Simulation summary

1. crystalline ZnF₂ (P42/mnm), etch reaction ZnF2(s) + 2 HI(g) → ZnI2(g) + 2 HF(g): ωB97M-V//r²SCAN+rVV10 (remark: only r2SCAN+rVV10 has a lab check's verdict) net reaction energy per atom removed 0.85 eV